Al1 Mg1 Pt6 (space group Fm-3m) was studied in PBEsol, where its bulk modulus B equals 234 GPa.
Within LDA, ZrSnSe3Te (space group P3m1) (on the lattice of ZrPtSe3Te) is found to have a density of states within about 0.2 eV of the Fermi energy of 0.264 states/eV per atom.
Within HISS, As1 P3 Si2 Sr2 (space group C2) (remark: doubtful) is found to have an electron band mass of 0.41 m₀.
Br6 Cu2 Sn1 (space group R-3) was studied in LDA, where its V/N equals 26 Å³/atom.
GaAsO<sub>4</sub> (gallium(III) arsenate) (space group F-43m) was studied in r2SCAN+D3(BJ), where its static k value equals 5.
Within r2SCAN+SOC, Zr6C (space group P-31m) is found to have a density of states within about 0.4 eV of the Fermi energy of 0.898 states/eV per atom.
SiGe (space group P63mc) (+1% biaxial strain in the (10-10) plane) was studied in LDA, where its wavenumber of the lowest-lying optical phonon at the Brillouin zone centre (negative if imaginary) equals 62.00 cm⁻¹.
Within r2SCAN, As6 In7 P1 (space group R3m) (remark: without LO-TO splitting) is found to have an ω<sub>max</sub>(Γ) of 316 cm⁻¹.
Within HSE06, Ba4CdTe5 (space group I4/mmm) (on the lattice of Ba4SrTe5) is found to have a ⟨d<sub>NN</sub>⟩ of 3.326 Å and an average of the 6 shortest interatomic distances from the Cd site of 3.372 Å.
Within PBEsol, Cu1 K1 Li4 O2 Se1 (space group P4/mmm) is found to have a c<sub>13</sub> of 15.51 GPa, a c<sub>33</sub> of 132.4 GPa, a c<sub>44</sub> of 10.47 GPa and a Voigt-Reuss-Hill Poisson ratio ν<sub>VRH</sub> of 0.308.
Within PET-OMat-S (machine-learned potential), Al1 Ba1 Bi2 Li1 (space group I-4m2) is found to have a bulk modulus B of 31 GPa.
B2 Ga1 In1 N4 (space group Amm2) (+3.6% axial strain in the [010] direction) was studied in LDA, where its total energy per atom referenced to zero strain equals 11.35 meV per atom and its stress along the uniaxial loading direction (positive for tension) equals 11.19 GPa.
TiO (space group P-62m) (-1.6% biaxial strain in the (10-10) plane) was studied in PBEsol, where its computed E<sub>gap</sub> equals 0.0 eV.
Within r2SCAN, Hf3TiP4 (space group P3m1) (at 2.5 GPa) is found to have a length of lattice vector a of 3.607 Å, a cell length c of 12.13 Å, a ρ of 8.593 g/cm³, a ⟨d<sub>NN</sub>⟩ of 2.536 Å, a minimum first-shell coordination distance d<sub>min</sub> of Ti of 2.440 Å and a maximum distance from Ti to its first-shell neighbors of 2.588 Å.
C1 Sc5 (space group R-3m) was studied in PBEsol, where its wavenumber of the lowest-lying optical phonon at the Brillouin zone centre (negative if imaginary) equals 45.61 cm⁻¹.
Au1 Pt5 (space group P4/mmm) (under biaxial strain of +2.4% in the (001) plane) was studied in HSE12, where its V/N equals 15 Å³/atom.